Crystal; Symmetry; Method; Static refractive index n(0); Optical permittivity ε_opt; Index of refraction at 589 nm; Optical anisotropy Δn in the long-wavelength limit; Δn at 589 nm; Vd
LiGdOS; P4/nmm, #129; r2SCAN shifted to the HSE06 gap; 2.19; 4.79; 2.26; 0.077; 0.086; 23